- HfNi2Sn2Zr (P-4m2, tetragonal): DFT-LDA mixing energy relative to HfNiSn and ZrNiSn in the F-43m structure -0.048 meV atom⁻¹